Compound	System	Theory	Remark	Result
migration of C interstitials along the (101) twin boundary in NiSi with the MnP structure	-	DFT (r2SCAN)	not checked against measurements; some host atoms leave their sites in the lowest form	[010] migration barrier 1.19 eV; [1̄01] migration barrier 1.35 eV; migration barrier along the easiest direction, referenced to bulk 0.17 eV; migration barrier in the easiest direction minus the bulk's, plus the segregation energy -1.29 eV
a Ga dangling bond (backed by two As and one O) near the interface of Al2O3 on Ga-terminated GaAs(001)	0.8 Å into the GaAs from interface 1, the upper cation-terminated (001) face of GaAs against Al2O3, total charge 0, reaction: among the atoms of Ga-H + H′2, a step that breaks Al-H and H-H and forms Ga-H and H-H	r2SCAN+rVV10	one path at one site in one model; a more direct path may be much lower; a doubtful saddle; no saddle lies above both ends; not checked against measurements	TS energy vs. isolated neutral passivated site + H₂(g) 1.57 eV
interstitial O near the interface of orthorhombic Hf0.5Zr0.5O2(100) on amorphous SiO2	1.2 Å into the amorphous SiO2 from interface 1, bonded to 1 O + 1 Si at charge +2, bonded to 1 Hf + 1 Si at charge -2	TASK	one site in one model; shallow levels aren't counted; includes a wider rearrangement of the stack; the defect moves or rebonds away from this site; its depth differs with its charge	stable charge state with the Fermi level at the VBM of orthorhombic Hf₀.₅Zr₀.₅O₂ 1 e; q_stable at E_F = E_CBM of orthorhombic Hf₀.₅Zr₀.₅O₂ -2 e
hydroxylated m-HfO₂(1̄11) (2.3 terminal OH and 2.3 μ-OH per nm²)	band of the symmetric W-F stretch of F bonded to W (one mode per cell) at the reacting site after the step O-H* + WF6 → O-WF5* + HF, 1.3 nm² cell	rev-vdW-DF2	not checked against measurements; other bonds also changed, which the equation doesn't show; the product may have lower forms	infrared intensity I_⊥ (per cell, field perpendicular to the surface plane) 45 km/mol
H₂O on Al/Cu-terminated θ-CuAl₂(101)	-	r2SCAN+rVV10//rev-vdW-DF2	the same calculation in rev-vdW-DF2 missed its lab check on binding energies	adsorption free energy in the harmonic approximation at 200 °C and 10 Pa 0.44 eV; adsorption free energy in the harmonic approximation at 300 °C and 10 Pa 0.66 eV; adsorption free energy in the harmonic approximation at 400 °C and 10 Pa 0.88 eV
non-crystalline Ga-Zn oxide of metal composition Ga:Zn = 2:1	O atom (bonded to 2 Ga and 1 Zn; 3.55 Å from the defect) at interstitial H (charge -1; as a hydroxyl; nearest metals Ga at 2.4 Å, Ga at 2.6 Å, Ga at 2.9 Å, Zn at 3.0 Å and Ga at 3.1 Å)	DFT (r2SCAN)	such values missed their lab check; a learned potential made the glass; metals trap two of the electrons	C_Q (e²qQ/h) of ¹⁷O 6.46 MHz; electric-field-gradient (EFG) asymmetry η 0.33
bare a-InGaZnO₄	one impact of a neutral 35 eV Ar atom, incident along the normal, on a line that passes 0.86 Å from O 2.0 Å below the top and 1.02 Å from Zn 2.0 Å below the top, slab at 0 K	r2SCAN+rVV10 on r2SCAN geometries	not checked against measurements; one trajectory, not a mean; a learned potential made the glass	post-impact energy of the relaxed slab and all species leaving it, kinetic energy excluded, with respect to the original slab and the isolated projectile 2.82 eV
interstitial H near the GeO₂/Ge(110) interface	4.8 Å into the amorphous GeO2 from interface 2, bonded to 1 O at charge +1, bonded to 1 O at charge -1, Fermi level at the VBM of Ge, against H2 molecules	DFT (r2SCAN)	one site in one model; the H stays a proton, with its electrons on the stack's own atoms; its depth differs with its charge; not checked against measurements	formation energy for a defect charge of -1 1.39 eV